DFT results

- amorphous In-Ga-Zn oxide (In:Ga:Zn = 4:1:1), In atom (bonded to 5 O at 2.06 to 2.41 Å), defect-free, quenched sample 5: HSE06 on r2SCAN geometries (remark: such values missed their lab check, which had only other elements; a learned potential made the glass; the sign means little, as η is near 1) ¹¹⁵In quadrupole coupling C_Q (eQV_zz/h) 215 MHz
- non-crystalline In–Ga–Zn oxide with [In]:[Ga]:[Zn] = 5:1:3, In atom (bonded to 6 O; 2.97 Å from the defect) at interstitial H (charge +1; as a hydroxyl; nearest metals Zn at 2.4 Å, Ga at 2.4 Å, In at 2.4 Å, In at 2.5 Å and Zn at 2.6 Å): r²SCAN (remark: such values missed their lab check, which had only other elements; a learned potential made the glass) ¹¹⁵In quadrupole coupling C_Q (eQV_zz/h) -157 MHz, η_Q 0.43
- In-Zn-O in the amorphous phase (In:Zn at. ratio 1:5), In atom (with a share of the trapped electrons; neighbours O at 2.19, 2.22, 2.23 and 2.23 Å; nearest metal Zn at 3.05 Å; 2.12 Å from the defect) at an O vacancy (charge 0; the missing O was bonded to 1 In and 3 Zn; nearest metals In at 2.1 Å, Zn at 2.2 Å, Zn at 2.5 Å, Zn at 2.7 Å and Zn at 3.1 Å): HSE06 on r2SCAN geometries (remark: such values missed their lab check, which had only other elements; a learned potential made the glass; it may ionize in a larger cell) ¹¹⁵In quadrupole coupling C_Q (eQV_zz/h) 81 MHz, η_Q 0.42
- In-Ga-O in the amorphous phase (In:Ga at. ratio 3:1), In atom (with a share of the trapped electrons; neighbours O at 2.12, 2.26, 2.41, 2.46 and 2.53 Å; nearest metal Ga at 3.24 Å; 1.85 Å from the defect) at an O vacancy (charge 0; the missing O was bonded to 2 In and 1 Ga; nearest metals In at 1.9 Å, In at 2.1 Å, Ga at 2.1 Å, In at 3.4 Å and In at 3.5 Å): HSE06 on r2SCAN geometries (remark: such values missed their lab check, which had only other elements; a learned potential made the glass; it may ionize in a larger cell) ¹¹⁵In quadrupole coupling C_Q (eQV_zz/h) -120 MHz, η_Q 0.74
- amorphous In-Ga oxide (In:Ga = 2:1), In atom (bonded to 6 O; 3.00 Å from the defect) at an O vacancy holding one H (charge -1; as H on metal; the missing O was bonded to 1 In and 2 Ga; nearest metals Ga at 1.7 Å, Ga at 1.9 Å, In at 1.9 Å, In at 3.2 Å and In at 3.3 Å): HSE06 on r2SCAN geometries (remark: such values missed their lab check, which had only other elements; a learned potential made the glass; it may ionize in a larger cell; metals trap two of the electrons, and in HSE06 such forms are almost never as stable as charge +1) ¹¹⁵In quadrupole coupling C_Q (eQV_zz/h) 158 MHz
- In-Ga-O in the amorphous phase (In:Ga at. ratio 1:5), In atom (with a share of the trapped electrons; neighbours O at 2.11, 2.13, 2.18, 2.42 and 2.43 Å; nearest metal Ga at 2.63 Å; 3.1 Å from the defect) at interstitial H (charge -1; as a hydroxyl; nearest metals Ga at 2.5 Å, Ga at 2.5 Å, Ga at 2.6 Å, Ga at 2.6 Å and Ga at 2.9 Å): r²SCAN (remark: such values missed their lab check, which had only other elements; a learned potential made the glass; metals trap two of the electrons, and in HSE06 such forms are almost never as stable as charge +1; includes a lasting rearrangement of the glass) ¹¹⁵In quadrupole coupling C_Q (eQV_zz/h) 360 MHz, η_Q 0.53
- non-crystalline In–Ga–Zn oxide with [In]:[Ga]:[Zn] = 3:1:1, In atom (bonded to 5 O at 2.09 to 2.17 Å) (the higher in coupling of 2 such), defect-free quenched configuration #8: r²SCAN (remark: such values missed their lab check, which had only other elements; a learned potential made the glass) ¹¹⁵In quadrupole coupling C_Q (eQV_zz/h) 237 MHz, η_Q 0.83
- non-crystalline In–Ga–Zn oxide with [In]:[Ga]:[Zn] = 5:1:6, In atom (with a share of the trapped electrons; neighbours O at 2.14, 2.15 and 2.20 Å; nearest metal Ga at 2.77 Å; 1.7 Å from the defect) at an O vacancy holding one H (charge -1; as H on metal; the missing O was bonded to 2 In and 1 Ga; nearest metals Ga at 1.6 Å, In at 1.7 Å, In at 2.4 Å, Zn at 3.3 Å and Zn at 3.7 Å): LAK on r2SCAN geometries (remark: such values missed their lab check, which had only other elements; a learned potential made the glass; it may ionize in a larger cell; metals trap two of the electrons, and in HSE06 such forms are almost never as stable as charge +1) ¹¹⁵In quadrupole coupling C_Q (eQV_zz/h) 309 MHz, η_Q 0.48
- In-Ga-O in the amorphous phase (In:Ga at. ratio 1:1), In atom (bonded to 5 O; 3.15 Å from the defect) at interstitial H (charge -1; as a hydroxyl; nearest metals Ga at 2.6 Å, In at 2.6 Å, In at 2.6 Å, Ga at 3.1 Å and In at 3.2 Å): r²SCAN (remark: such values missed their lab check, which had only other elements; a learned potential made the glass; it may ionize in a larger cell; metals trap two of the electrons, and in HSE06 such forms are almost never as stable as charge +1; includes a lasting rearrangement of the glass) ¹¹⁵In quadrupole coupling C_Q (eQV_zz/h) 224 MHz, η_Q 0.85
- non-crystalline In–Ga–Zn oxide with [In]:[Ga]:[Zn] = 10:1:1, In atom (bonded to 5 O; 3.77 Å from the defect) at an O vacancy holding one H (charge -1; as H on metal; the missing O was bonded to 3 In; nearest metals In at 1.8 Å, In at 2.2 Å, In at 2.2 Å, In at 2.9 Å and In at 3.6 Å): LAK on r2SCAN geometries (remark: such values missed their lab check, which had only other elements; a learned potential made the glass; it may ionize in a larger cell; metals trap two of the electrons, and in HSE06 such forms are almost never as stable as charge +1) ¹¹⁵In quadrupole coupling C_Q (eQV_zz/h) -134 MHz
- non-crystalline In–Ga–Zn oxide with [In]:[Ga]:[Zn] = 1:4:1, In atom (bonded to 5 O; 3.76 Å from the defect) at interstitial H (charge -1; as H on metal; nearest metals Ga at 1.7 Å, Ga at 1.8 Å, Ga at 2.7 Å, Ga at 2.9 Å and Zn at 3.2 Å): HSE06 on r2SCAN geometries (remark: such values missed their lab check, which had only other elements; a learned potential made the glass; usually not the lowest form at this charge) ¹¹⁵In quadrupole coupling C_Q (eQV_zz/h) -305 MHz
- non-crystalline In–Ga–Zn oxide with [In]:[Ga]:[Zn] = 2:1:2, In atom (bonded to 6 O; 3.24 Å from the defect) at interstitial H (charge -1; as H on metal; nearest metals Zn at 1.7 Å, Zn at 1.8 Å, In at 3.0 Å, Ga at 3.0 Å and In at 3.2 Å): r²SCAN (remark: such values missed their lab check, which had only other elements; a learned potential made the glass; usually not the lowest form at this charge) ¹¹⁵In quadrupole coupling C_Q (eQV_zz/h) -194 MHz, η_Q 0.81
- amorphous In-Zn oxide (In:Zn = 1:3), In atom (bonded to 5 O; 2.58 Å from the defect) at an O vacancy (charge +2; the missing O was bonded to 2 In and 2 Zn; nearest metals Zn at 2.3 Å, Zn at 2.4 Å, In at 2.5 Å, In at 2.6 Å and Zn at 2.9 Å): LAK on r2SCAN geometries (remark: such values missed their lab check, which had only other elements; a learned potential made the glass) ¹¹⁵In quadrupole coupling C_Q (eQV_zz/h) -273 MHz
- amorphous In-Zn oxide (In:Zn = 2:1), In atom (bonded to 6 O at 2.05 to 2.28 Å), defect-free, quenched sample 6: r²SCAN (remark: such values missed their lab check, which had only other elements; a learned potential made the glass) ¹¹⁵In quadrupole coupling C_Q (eQV_zz/h) -247 MHz, η_Q 0.73
- amorphous In-Zn oxide (In:Zn = 5:1), In atom (neighbours O at 2.05, 2.07 and 2.18 Å; H at 1.86 and 1.88 Å; nearest metal In at 3.27 Å; 1.78 Å from the defect) at an O vacancy holding two H (charge 0; as two H on metals; the missing O was bonded to 3 In; nearest metals In at 1.8 Å, In at 2.2 Å, In at 2.3 Å, In at 3.1 Å and In at 3.3 Å): HSE06 on r2SCAN geometries (remark: such values missed their lab check, which had only other elements; a learned potential made the glass; includes a lasting rearrangement of the glass) ¹¹⁵In quadrupole coupling C_Q (eQV_zz/h) 195 MHz, η_Q 0.20
- non-crystalline In–Ga–Zn oxide with [In]:[Ga]:[Zn] = 2:1:3, In atom (bonded to 6 O; 3.70 Å from the defect) at an O vacancy (charge +2; the missing O was bonded to 2 Ga and 2 Zn; nearest metals Ga at 2.1 Å, Zn at 2.2 Å, Zn at 2.4 Å, Ga at 2.4 Å and Zn at 3.2 Å): LAK on r2SCAN geometries (remark: such values missed their lab check, which had only other elements; a learned potential made the glass) ¹¹⁵In quadrupole coupling C_Q (eQV_zz/h) 65 MHz
- non-crystalline In–Ga–Zn oxide with [In]:[Ga]:[Zn] = 1:2:1, In atom (bonded to 5 O; 3.08 Å from the defect) at an O vacancy holding one H (charge -1; as H on metal; the missing O was bonded to 1 In and 2 Ga; nearest metals Ga at 1.7 Å, Ga at 2.1 Å, Ga at 2.5 Å, In at 3.2 Å and In at 3.4 Å): HSE06 on r2SCAN geometries (remark: such values missed their lab check, which had only other elements; a learned potential made the glass; metals trap two of the electrons, and in HSE06 such forms are almost never as stable as charge +1; includes a lasting rearrangement of the glass) ¹¹⁵In quadrupole coupling C_Q (eQV_zz/h) -300 MHz
- amorphous InGaZnO4 (cooled at 3 K/ps), In atom (with a share of the trapped electrons; neighbours O at 2.18, 2.21 and 2.24 Å; nearest metal Ga at 2.66 Å; 1.88 Å from the defect) at an O vacancy holding one H (charge -1; as H on metal; the missing O was bonded to 1 In, 1 Ga and 1 Zn; nearest metals Ga at 1.6 Å, In at 1.9 Å, Zn at 1.9 Å, Ga at 3.2 Å and In at 3.5 Å): LAK on r2SCAN geometries (remark: such values missed their lab check, which had only other elements; a learned potential made the glass; metals trap two of the electrons, and in HSE06 such forms are almost never as stable as charge +1; includes a lasting rearrangement of the glass; the sign means little, as η is near 1) ¹¹⁵In quadrupole coupling C_Q (eQV_zz/h) -323 MHz, η_Q 0.88
- non-crystalline In–Ga–Zn oxide with [In]:[Ga]:[Zn] = 2:3:1, In atom (with a share of the trapped electrons; neighbours O at 2.09, 2.16, 2.27 and 2.50 Å; nearest metal In at 2.92 Å; 1.61 Å from the defect) at an O vacancy holding one H (charge -1; as H on metal; the missing O was bonded to 2 In and 2 Ga; nearest metals In at 1.6 Å, In at 2.1 Å, Ga at 2.2 Å, Ga at 2.3 Å and Zn at 3.4 Å): LAK on r2SCAN geometries (remark: such values missed their lab check, which had only other elements; a learned potential made the glass; metals trap two of the electrons, and in HSE06 such forms are almost never as stable as charge +1) ¹¹⁵In quadrupole coupling C_Q (eQV_zz/h) -247 MHz, η_Q 0.53
- amorphous In-Ga-Zn oxide (In:Ga:Zn = 1:3:6), In atom (bonded to 5 O; 3.65 Å from the defect) at an O vacancy with one H 2.9 Å away (charge -1; as H on metal; the missing O was bonded to 1 Ga and 2 Zn; the metals nearest to the vacant site are Ga at 1.5 Å, Zn at 1.7 Å, Zn at 1.8 Å, Zn at 2.7 Å and Ga at 3.3 Å): HSE06 on r2SCAN geometries (remark: such values missed their lab check, which had only other elements; a learned potential made the glass; metals trap two of the electrons, and in HSE06 such forms are almost never as stable as charge +1; the sign means little, as η is near 1) ¹¹⁵In quadrupole coupling C_Q (eQV_zz/h) -137 MHz
- In-Zn-O in the amorphous phase (In:Zn at. ratio 1:1), In atom (bonded to 6 O; 3.64 Å from the defect) at an O vacancy holding one H (charge +1; as H on metal; the missing O was bonded to 2 In and 2 Zn; nearest metals Zn at 1.9 Å, In at 2.1 Å, In at 2.2 Å, Zn at 2.3 Å and Zn at 3.0 Å): LAK on r2SCAN geometries (remark: such values missed their lab check, which had only other elements; a learned potential made the glass) ¹¹⁵In quadrupole coupling C_Q (eQV_zz/h) 144 MHz
- non-crystalline In–Ga–Zn oxide with [In]:[Ga]:[Zn] = 3:2:1, In atom (with a share of the trapped electrons; neighbours O at 2.10, 2.16, 2.25 and 2.35 Å; nearest metal In at 2.94 Å; 1.9 Å from the defect) at an O vacancy with one H 2.4 Å away (charge -1; as H on metal; the missing O was bonded to 1 In, 1 Ga and 2 Zn; the metals nearest to the vacant site are In at 1.7 Å, In at 1.9 Å, Ga at 2.5 Å, In at 2.5 Å and In at 3.4 Å): LAK on r2SCAN geometries (remark: such values missed their lab check, which had only other elements; a learned potential made the glass; it may ionize in a larger cell; metals trap two of the electrons, and in HSE06 such forms are almost never as stable as charge +1; the sign means little, as η is near 1) ¹¹⁵In quadrupole coupling C_Q (eQV_zz/h) -227 MHz, η_Q 0.88
- non-crystalline In–Ga–Zn oxide with [In]:[Ga]:[Zn] = 1:1:2, In atom (with a share of the trapped electrons; neighbours O at 2.15, 2.15, 2.22 and 2.31 Å; H at 2.37 Å; nearest metal Ga at 2.74 Å; 2.03 Å from the defect) at an O vacancy holding one H (charge -1; as H on metal; the missing O was bonded to 1 In, 1 Ga and 2 Zn; nearest metals In at 2.0 Å, Zn at 2.0 Å, Zn at 2.1 Å, Ga at 2.2 Å and Zn at 3.4 Å): HSE06 on r2SCAN geometries (remark: such values missed their lab check, which had only other elements; a learned potential made the glass; metals trap two of the electrons, and in HSE06 such forms are almost never as stable as charge +1) ¹¹⁵In quadrupole coupling C_Q (eQV_zz/h) -241 MHz, η_Q 0.20
- non-crystalline In–Ga–Zn oxide with [In]:[Ga]:[Zn] = 3:1:2, In atom (bonded to 6 O; 2.69 Å from the defect) at interstitial H (charge -1; as a hydroxyl; nearest metals Ga at 2.3 Å, Zn at 2.6 Å, In at 2.7 Å, Ga at 2.8 Å and In at 2.8 Å): HSE06 on r2SCAN geometries (remark: such values missed their lab check, which had only other elements; a learned potential made the glass; it may ionize in a larger cell; metals trap two of the electrons, and in HSE06 such forms are almost never as stable as charge +1) ¹¹⁵In quadrupole coupling C_Q (eQV_zz/h) -223 MHz
- amorphous In2O3, In atom (bonded to 5 O; to 6 O without the defect; 2.87 Å from the defect) at an O vacancy holding two H (charge 0; as two H on metals; the missing O was bonded to 4 In; nearest metals In at 2.1 Å, In at 2.2 Å, In at 2.4 Å, In at 2.9 Å and In at 3.9 Å): LAK on r2SCAN geometries (remark: such values missed their lab check, which had only other elements; a learned potential made the glass; the sign means little, as η is near 1) ¹¹⁵In quadrupole coupling C_Q (eQV_zz/h) 244 MHz
- In-Ga-O in the amorphous phase (In:Ga at. ratio 1:2), In atom (bonded to 5 O; to 6 O without the defect; 2.49 Å from the defect) at an O vacancy (charge +2; the missing O was bonded to 2 In and 1 Ga; nearest metals Ga at 2.0 Å, In at 2.1 Å, In at 2.5 Å, In at 3.0 Å and In at 3.2 Å): r²SCAN (remark: such values missed their lab check, which had only other elements; a learned potential made the glass) ¹¹⁵In quadrupole coupling C_Q (eQV_zz/h) 348 MHz, η_Q 0.47
- non-crystalline In–Ga–Zn oxide with [In]:[Ga]:[Zn] = 2:1:1, In atom (bonded to 5 O; 1.89 Å from the defect) at an O vacancy (charge +2; the missing O was bonded to 1 In, 2 Ga and 1 Zn; nearest metals In at 1.9 Å, Ga at 2.2 Å, Zn at 2.2 Å, Ga at 2.3 Å and Zn at 2.9 Å): r²SCAN (remark: such values missed their lab check, which had only other elements; a learned potential made the glass) ¹¹⁵In quadrupole coupling C_Q (eQV_zz/h) 252 MHz, η_Q 0.20